Task: estimate the r2SCAN+SOC + Boltzmann transport with a constant mean free path result for In2PdSr in Cmcm, no. 63 (r2SCAN-relaxed structure, a < c < b) (remark: not checked against measurements).
Answer: transverse orbital magnetoresistance Δρ/ρ at Bλ = 100 T nm (averaged over three axes) 3.3 %, transverse orbital magnetoresistance Δρ/ρ at Bλ = 1000 T nm (averaged over three axes) 69 %, relative resistivity change from orbital motion in a longitudinal magnetic field, averaged over three axes at Bℓ = 100 T nm 0.79 % and relative resistivity change from orbital motion in a longitudinal magnetic field, averaged over three axes at Bℓ = 1000 T nm 14 %

Q: What does r2SCAN give for polar orthorhombic (Pca21) Hf0.75Zr0.25O2 with La on 6.25% of the cation sites and compensating vacancies on 1.56% of the O sites (stress-free, one quasi-random Hf23Zr7La2O63 cell, single domain, axis 1 the long one and 3 along the polarization as counted from fluorite) (remark: not checked against measurements)?
A: The piezoelectric constant e33 is -1.35 C m⁻², the piezoelectric constant e31 is -1.84 C m⁻², the piezoelectric constant e32 is -1.60 C m⁻², the piezoelectric constant e15 is -0.36 C m⁻² and the piezoelectric constant e24 is 0.60 C m⁻².

Task: estimate the transition-state theory on optB88-vdW//r2SCAN+rVV10 result for tetrakis(dimethylamido)hafnium adsorbed on a full inhibitor layer of acetic acid (bound by AcOH → C2H3O2* + ½ H2; 5.6 per nm²) on clean TiN(100) (1.78 nm² supercell) (remark: not checked against measurements; its electronic state is in doubt; with estimated vibrations).
Answer: log10 of the rate constant for non-dissociative desorption in s⁻¹ at 150 °C 11.9

Q: What does DLPNO-CCSD(T)/CBS//B3LYP-D4 plus ωB97M-V/SMD solvation with no outer waters give for the ligand exchange reaction [In(H2O)6]³⁺ + HS⁻ → [In(HS)(H2O)5]²⁺ + H2O in water (ligand, in any protonation state: sulfide) (remark: the same calculation in ωB97M-V/SMD missed its lab check; the method's mean absolute error on like measurements is 9.5 log units)?
A: The log₁₀ K_bind (25 °C) is 22.6.

Task: estimate the HSE06-D3//r2SCAN+rVV10 result for W(CO)6 adsorbed on amorphous Al2O3 with 7.2 OH per nm² (coverage 0.90 per nm², intact) (remark: not checked against measurements; one small patch, and a learned potential made the glass; the surface is metastable, as it has a lower form; a bond of the surface opens).
Answer: E_ad (negative values indicate attraction to the surface) -0.91 eV

Q: What does scalar-relativistic r2SCAN give for the Sb–Au pair (neutral atoms, isolated) (lowest-lying state found, central collision (b = 0), energy in the centre-of-mass frame) (remark: not checked against measurements)?
A: The minimum interatomic separation R_min in a collision at 1 eV is 1.979 Å, the minimum interatomic separation R_min in a collision at 3 eV is 1.899 Å, the minimum interatomic separation R_min in a collision at 10 eV is 1.739 Å, the minimum interatomic separation R_min in a collision at 30 eV is 1.533 Å, the minimum interatomic separation R_min in a collision at 100 eV is 1.274 Å and the minimum interatomic separation R_min in a collision at 300 eV is 1.022 Å.

Task: estimate the r2SCAN-D4//ωB97X-D3(BJ) (ωB97X-V for some structures) result for the gas-phase reaction MoOCl4 + SiF(OH)(OSiH3)2 → Mo(OSiF(OSiH3)2)(OH)Cl4 (second reactant: a molecular model of a silanol beside a fluoride; surface modeled: silica) (remark: not checked against measurements).
Answer: activation enthalpy at 298 K relative to the separated reactants on the singlet surface 67.9 kJ mol⁻¹

Task: estimate the r2SCAN+rVV10 result for the etch step (*NH)2(*O)Si(OH) + HF(g) + HF(g) → (*NH)2(*O)SiF + HF(g) + H2O(g) (HF replacing OH, with a second HF as the proton's relay) on amorphous Si2N2O with 1.7 NH2, 3.4 OH and 3.4 NH per nm² (at the Si that starts bonded to O at 1.62, O at 1.66, N at 1.70 and N at 1.73 Å, whose 1.62 Å bond breaks, 1.18 nm² cell) (remark: one patch of a glass that a learned potential made; one site of one small amorphous model; the surface is metastable, as it has a lower form).
Answer: highest occupied level of the slab relative to the vacuum level before reaction -5.58 eV and pre-reaction lowest unoccupied energy level of the slab with respect to vacuum -1.15 eV

Task: estimate the PBEsol (partly with r2SCAN force constants) + T-matrix and Boltzmann transport result for Si on As's site in zinc-blende InAs in F-43m (charge -1, no free-carrier scattering, 1e20 defects/cm³) (remark: the same calculation in r2SCAN missed its lab check on dopants that give free carriers; the defect's scattering is probably a little low; the host's gap nearly or wholly closes in this functional).
Answer: mean phonon relaxation rate due to defect scattering at 0.5 THz 0.022 ns⁻¹, mean phonon relaxation rate due to defect scattering at 1 THz 0.82 ns⁻¹, mean phonon relaxation rate due to defect scattering at 1.5 THz 21 ns⁻¹ and mean phonon relaxation rate due to defect scattering at 2 THz 10 ns⁻¹

Q: What does r2SCAN+rVV10 give for a wurtzite-structured GaN(0001) thin film with nitrogen-terminated WN(0001) top and bottom electrodes shorted together (8 cation layers, NiAs-type WN pseudomorphic to the film, single ferroelectric domain, abrupt junctions) (remark: not checked against measurements)?
A: The mean out-of-plane polar cation–anion displacement δ_z in the bulk crystal is 0.64 Å.

Task: estimate the ωB97M-V//ωB97X-D3(BJ) result for dissociative electron capture by gaseous MnOBr2 to give MnBr2⁻ and atomic oxygen (remark: not checked against measurements; unsure, as CCSD(T) disagrees).
Answer: thermochemical threshold at 0 K 0.41 eV

Task: estimate the transition-state theory on r2SCAN+rVV10 result for bis(ethylcyclopentadienyl)ruthenium adsorbed on a full inhibitor layer of CF3COOH (bound by CF3COOH + OH* → C2O2F3* + H2O; 3.4 per nm²) on non-crystalline SiO2 with 4.1 surface OH groups per square nanometer (1.45 nm² supercell) (remark: not checked against measurements; crowded by its periodic images; one patch of a glass that a learned potential made; the slab has a lower form; with estimated vibrations).
Answer: Arrhenius activation energy of molecular desorption at 250 °C 0.60 eV, log10(ν_des / s⁻¹) for desorption of the intact molecule at 250 °C 18.2, log10 of the rate constant for non-dissociative desorption in s⁻¹ at 150 °C 11.0 and log10 of the rate constant for non-dissociative desorption in s⁻¹ at 250 °C 12.4

Task: estimate the CCSD(T)//ωB97X-D3(BJ) result for the gas-phase dissociative ionization e⁻ + GeMeCl → GeMe + Cl⁺ + 2 e⁻ (remark: not checked against measurements).
Answer: thermochemical threshold at 0 K 17.03 eV

Task: estimate the DD-RSH-CAM result for interstitial Au in MgO in Fm-3m (remark: a lower state may be missing; spin-orbit coupling matters here, and is left out; less sure for a partly filled d or f shell; a charge may not be stable; the host's gap may be too wide; this method missed its lab check).
Answer: (+1/0) thermodynamic transition level above the valence band edge 6.58 eV and (+1/0) thermodynamic transition level below the conduction band edge 1.95 eV

Task: estimate the LAK on r2SCAN geometries result for an O atom (bonded to 3 In and 1 Zn at 2.14 to 2.25 Å) in non-crystalline In–Ga–Zn oxide with [In]:[Ga]:[Zn] = 5:1:6 (defect-free, melt-quenched sample 2) (remark: such values missed their lab check; a learned potential made the glass; the sign means little, as η is near 1).
Answer: C_Q (e²qQ/h) of ¹⁷O -1.53 MHz

Q: What does RPBE//rev-vdW-DF2 give for the reaction Ni(dmap)2* → Ni(CH3N(CH3)CH2C(CH3)O)(dmap)* + H* on Ni/Si-terminated NiSi(111) (dmap: 1-dimethylamino-2-propoxide) (remark: this method puts whole depositions too far uphill)?
A: The ΔE of reaction with adsorbates at infinite separation is -1.33 eV.

Task: estimate the r2SCAN ΔSCF on r2SCAN+rVV10 geometries result for a Cl atom (bonded to H, and to Ru of the surface; donating an H bond to O) of intact adsorbed HCl on (2×2)-O/Ru(0001) (0.25 ML, hcp hollow) (adsorbed at an areal density of 0.99/nm²) (remark: at best metastable, as a reacted form is lower).
Answer: Cl 2p3/2 BE (vs. E_F, one-point calibration to experiment) 200.36 eV

Q: What does r2SCAN+rVV10//rev-vdW-DF2 give for the reaction AlH2* → AlH* + H* on Al/Sc-terminated Al3Sc(111) (remark: the same calculation in rev-vdW-DF2 missed its lab check)?
A: The activation energy (E_a) relative to the adsorbed reactant state is 0.36 eV.

Q: What does PBEsol on r2SCAN geometries give for the antiphase boundary with (110) as its boundary plane in beryllium telluride in F-43m, no. 216 (remark: not checked against measurements)?
A: The fault energy per unit area is 1788 mJ/m².

Task: estimate the RPBE ΔSCF on r2SCAN+rVV10 geometries result for a surface Mo atom (bonded to H and 10 Mo, and to C of the adsorbate; level with the adsorbate-free surface's top heavy atom) beside the adsorbed product of the step OMe* → H2C=O* + H* (earlier: OMe is adsorbed alone) on pristine Mo(110) (adsorbed at an areal density of 0.89/nm²) (remark: the product may have lower forms).
Answer: Mo 3d5/2 BE (vs. E_F, one-point calibration to experiment) 227.73 eV and Mo 3d5/2 chemical shift referenced to the substrate's own Mo 3d5/2 line -0.17 eV

Task: estimate the HSE06 result for Co on Si's site in diamond cubic Si in Fd-3m (remark: this method missed its lab check on levels).
Answer: E_ZPL (hole capture, initial charge -1) 0.77 eV, d_FC (hole capture, initial charge state -1) 0.15 eV, mean phonon energy ħω for hole capture at q = -1 38 meV, lower limit on the Huang–Rhys factor for hole capture by a center of charge -1 3.9, classical activation barrier to radiationless hole capture at a centre of charge -1 0.65 eV and emission maximum assuming radiative hole capture by a center of charge -1 0.62 eV

Task: estimate the LC-ωPBE-D3(BJ)/SMD//B3LYP-D4 result for Si-O bond cleavage in SiH3-OH by H3PO4 in aqueous solution (with 3 extra explicit water molecules and 1 M etchant, via an associative route) (remark: this method missed its lab check; no saddle was found, so a constrained structure stands in for it).
Answer: Gibbs free energy of TS2 (Si–O bond cleavage) relative to the separated reactants at 25 °C 32.5 kJ mol⁻¹

Q: What does HSE06 on r2SCAN+rVV10 geometries give for wurtzite Al0.67Sc0.33N with La on 8.33% of the cation sites ((0001) film at +2% biaxial strain, one quasi-random Al28Sc16La4N48 cell, lowest unconstrained path found for polarization reversal in 48 formula units) (remark: not checked against measurements)?
A: The ΔE_sw (switching barrier) is 44.5 meV per formula unit.

Q: What does HSE06 on r2SCAN+rVV10 geometries give for an isolated slab with 6 metal-atom layers built from bulk antipolar Pbca HfO2 in the (100) orientation (planes indexed using lattice constants 10.0, 5.2, 5.0 Å, surface oxygen replaced by NH, 1 on each face of the 26 Å² cell) (remark: not checked against measurements)?
A: The γ_surf (mean of both faces, relative to the crystal and free NH3 and H2O at 0 K) is 2.58 J m⁻², the E_rel w.r.t. bulk monoclinic P21/c, NH3(g) and H2O(g) at 0 K is 763.2 meV per cation, the parent-crystal ΔE vs. bulk monoclinic (P21/c) is 57.8 meV per cation and the energy per O-to-NH exchange on the clean film by reaction with NH3 and loss of H2O (products minus reactants) is 1.031 eV.